Calculated properties

compound, space group, system, theory, remark, result
vacuum-separated HfO2 (110) slab containing 8 cation planes and constructed from the non-centrosymmetric orthorhombic structure (space group Pca2_1), -, "unpassivated film, in-plane lattice biaxially strained by -3%, c is the polar axis", HSE06 on r2SCAN+rVV10 geometries, not checked against measurements; it may have no barrier to the lower form; only metastable; the k-mesh can miss a band edge, ionisation potential averaged over the two faces 6.19 eV; electron affinity referenced to the mean vacuum level of the two surfaces 1.38 eV; calculated electronic band gap (counting any surface states) 4.8 eV
CuAu-ordered GaAlAs2, "P-4m2, tetragonal", "B_i defect, chemically ordered alloy", r2SCAN with HSE06 band edges, a lower state may be missing; such peaks were too low in GaN, emission peak energy for radiative hole capture in charge state -1 1.01 eV
RhAl, "Pm-3m, cubic", "unsupported (110) film with a thickness of 1.89 nm, made, number of atomic layers N = 9", r²SCAN, this method missed its lab check on elements' work functions, work function Φ 4.95 eV
gas-phase dissociative ionization e⁻ + InMe2(NHMe) → InMe(NHMe) + CH3⁺ + 2 e⁻, -, -, r2SCAN-D4//ωB97X-D3(BJ), not checked against measurements, thermochemical threshold at 0 K 12.58 eV
clean (0001) facet of Ru, -, "reaction [C4H10O3P]H* + HfCl4 → [C4H10O3P]HfCl3* + HCl at a full inhibitor layer of butylphosphonic acid (bound by BuPO3H2 → PC4H10O3* + ½ H2; 5.7 per nm²), 1.57 nm² supercell", r2SCAN+rVV10, not checked against measurements; a higher saddle may lie on the way; an unconfirmed saddle; the reference layer relaxed to a lower form, "TS energy relative to separated reactants 1.03 eV; E_TS − E_IS, with the adsorbed state as initial state (IS) 1.46 eV"
amorphous In-Ga-Zn oxide (In:Ga:Zn = 4:1:1), -, "O atom (bonded to 2 In and 1 Ga; 3.53 Å from the defect) at an O vacancy holding one H (charge +1; as H on metal; the missing O was bonded to 1 In and 2 Ga; nearest metals Ga at 1.8 Å, In at 2.3 Å, Ga at 2.7 Å, In at 3.6 Å and In at 3.6 Å)", LAK on r2SCAN geometries, such values missed their lab check; a learned potential made the glass, C_Q (e²qQ/h) of ¹⁷O 4.22 MHz
O vacancy holding one H in amorphous In-Zn oxide (In:Zn = 1:5), -, "charge -1, with H bonded to Zn at 1.73 Å, In at 1.82 Å, Zn at 2.16 Å, and 2.50 Å from the nearest O", r²SCAN, a learned potential made the glass; this method's wavenumbers just missed their lab check, wavenumber of the stiffest harmonic H mode 1452 cm^-1; H Bader charge -0.43 e
the gas-phase reaction PdMe2(cod) → PdMe2 + cod, -, "cod: 1,5-cyclooctadiene", a collision-limit estimate on CCSD(T)//PBE0-D3(BJ), not checked against measurements, log₁₀ of the upper-bound high-pressure-limit rate coefficient in s⁻¹ at 200 °C 0.9; log₁₀ of the upper-bound high-pressure-limit rate coefficient in s⁻¹ at 300 °C 4.2; log₁₀ of the upper-bound high-pressure-limit rate coefficient in s⁻¹ at 400 °C 6.4
Ge(100) (2×1) reconstructed surface with every dimer atom capped by one H, -, "reaction Ge-H* + SiH3Cl → Ge-SiH2Cl* + H2, surface cell area 1.28 nm², p = 10 Pa", transition-state theory on r2SCAN+rVV10, this method missed its lab check on sticking probabilities; with estimated vibrations, log10 of the prefactor of the reaction from the adsorbed state in s⁻¹ at 250 °C 12.1; decadic logarithm of the rate coefficient in s⁻¹ for reaction out of the adsorbed state at 250 °C -5.6
"shorted PbTiO3-based FeCAP (P4mm phase, (001) orientation) with Pt(001) electrodes", -, "17 cation planes thick, ending in PbO, fcc Pt strained to fit the film, single domain, with Ba in place of all the outermost cations at its top interface, polarized toward the top interface", HSE06 band edges on the r2SCAN+rVV10 line-up, "this method missed its lab check; carriers spilled into the film in r2SCAN+rVV10, so barriers and fields reflect a pinned band edge, not the interface", Φ_n (P pointing away from the interface) 1.64 eV; E_C − E_F at the interface that the polarisation points towards 0.40 eV; Schottky barrier for holes Φ_Bp (P away from the contact) 1.25 eV; φ_Bp at the interface where P points from the film into the electrode 2.49 eV
CH2OH* → CH2* + OH* on the Mo/N-terminated β-Mo2N(001) surface, -, -, RPBE//rev-vdW-DF2, not checked against measurements; the program warned about an electronic state, ΔE_rxn (species adsorbed separately) -0.85 eV
NH2NH adsorbed on the MeCp-precovered Ir(111) surface (1.9 MeCp/nm²), -, surface cell area 1.61 nm², optB88-vdW//rev-vdW-DF2, the same calculation in rev-vdW-DF2 missed its lab check on clean surfaces, ΔE_form (ref. NH3(g) and H2(g)) 0.89 eV
homogeneous gas reaction in which CoCl2 oxidatively adds HCl to afford CoHCl3, -, -, PBE0-D3(BJ)//ωB97X-D3(BJ), the same calculation in ωB97M-V missed its lab check on activation energies; the saddle lies below the product; spin-contaminated, H(TS) − H(separated reactants) at 298 K on the doublet (S = 1/2) surface 195.5 kJ/mol
gaseous SeBr⁺, -, "triplet, cation of: selenium monobromide", B2GP-PLYP-D3(BJ)//ωB97X-D3(BJ), "the singlet is spin-contaminated, so the true gap is probably about twice this", "singlet–triplet splitting ΔE_ST (singlet minus triplet, no ZPE) 0.32 eV"
α-cristobalite SiO2(101) with 4.9 single silanols per nm², -, "Al atom (in C4H9AlO; bonded to O and C, and to 2 O of the surface) of the adsorbed product of the step O-AlMe(OiPr)* + H → O-AlMe(OCMe2)* + H2 (earlier: AlMe2(OiPr) monomer binds at O-H and loses Me as CH4), coverage 0.61 per nm²", PBEsol ΔSCF on r2SCAN+rVV10 geometries, not checked against measurements; the product may have lower forms, Al 2p3/2 binding energy shift vs. gaseous dimethylaluminum isopropoxide (reference Al bonded to O and 2 C) 0.02 eV
V_O near the a-HfO2/a-In3GaZn2O8 interface, -, "0.5 Å into the amorphous In3GaZn2O8 from interface 2, total charge 0, reaction: the O vacancy + H2 → 2 H on its cations", r²SCAN, one path at one site in one model; may include a change elsewhere in the stack; a lower spin state wasn't relaxed; not checked against measurements, energy of the transition state with respect to the neutral site plus free H2 1.65 eV
clean (111) facet of Cu, -, "thiophene adsorbed, surface cell area 0.88 nm², p = 10 Pa", transition-state theory on optB88-vdW//r2SCAN+rVV10, not checked against measurements, "log10 of the equilibrium fractional coverage by the intact molecule at 250 °C, ignoring reactions -6.2"
wurtzite BeO, -, "Cl_O defect, direction-averaged, q = +1, n_def = 1e20 cm⁻³, carrier-phonon scattering not included", PBEsol (partly with r2SCAN force constants) + T-matrix and Boltzmann transport, the same calculation in r2SCAN missed its lab check on dopants that give free carriers; the defect's scattering is probably a little low, lattice thermal conductivity κ_L at 300 K for a boundary mean free path of 20 nm 44.5 W/mK; lattice thermal conductivity κ_L at 300 K for a boundary mean free path of 100 nm 96.5 W/mK; lattice thermal conductivity κ_L at 300 K for a boundary mean free path of 1000 nm 157 W/mK
sinoite (Si2N2O), -, "C_N defect, charge 0, spin 1/2, about C1 symmetry, nucleus: Si with 1 O at 1.63 Å, 2 N at 1.72 to 1.73 Å and 1 C at 1.80 Å, 1.8 Å from the atom with the most spin, mean of 2 alike", r2SCAN on HSE06 geometries, the isotropic part lacks core polarization, isotropic hyperfine constant a(²⁹Si) 37.9 MHz; ²⁹Si anisotropic hyperfine parameter b (with A∥ = a + 2b) -1.11 MHz
conversion of adsorbed Cp to adsorbed CHCHCHCHCH on W(110), -, -, harmonic transition-state theory on r2SCAN+rVV10//rev-vdW-DF2, the same calculation in rev-vdW-DF2 missed its lab check on barriers, log10 k_f(200 °C) in s⁻¹ 8.3; log10 k_f(300 °C) in s⁻¹ 9.1; log10 k_f(400 °C) in s⁻¹ 9.7; log₁₀ of the backward rate constant k_b (s⁻¹) at 300 °C 0.7
gas-phase dissociation B(SiMe3)Cl2 → B(SiMe3)Cl + Cl, -, -, PBE0-D3(BJ)//ωB97X-D3(BJ), not checked against measurements, 0 K bond dissociation energy 5.05 eV
amorphous InGaZnO4 (cooled at 270 K/ps), -, "O atom (bonded to 1 In and 2 Ga; 3.43 Å from the defect) at an O vacancy (charge 0; the missing O was bonded to 1 In and 2 Ga; nearest metals Ga at 1.7 Å, In at 2.0 Å, Ga at 2.1 Å, Ga at 3.0 Å and Zn at 3.3 Å)", LAK on r2SCAN geometries, such values missed their lab check; a learned potential made the glass, C_Q (e²qQ/h) of ¹⁷O 4.33 MHz
crystalline germanium (Fd-3m) doped to 1.4×10²¹ cm⁻³ with substitutional indium (3.12 atomic percent), -, "non-SOC calculation, ordered array of neutral impurities, host at its undoped r2SCAN lattice constants, conduction band edge defined at L", HSE06 on r2SCAN geometries, not checked against measurements, "VBM energy of the doped crystal relative to the pristine VBM, after alignment at the host cores 0.215 eV; band-unfolding weight of the VBM state 92 %; In character at the top of the valence band 5.4 %; conduction-band shift ΔE_c relative to the undoped crystal, aligned at the host cores 0.100 eV; spectral weight retained by the conduction band edge 91 %; fraction of the conduction band edge state on indium 1.5 %"
the aqueous equilibrium [Al(C2H5O7P2)(H2O)4] ⇌ [Al(C2H5O7P2)(OH)(H2O)3]⁻ + H⁺, -, "ligand, in any protonation state: 1-hydroxyethane-1,1-diphosphonate", LC-ωPBE-D3(BJ)/SMD//B3LYP-D4 with no outer waters and a literature proton hydration energy, the same calculation in ωB97M-V/SMD missed its lab check; the method's mean absolute error on like measurements is 4.1 log units, pKa (25 °C) 5.7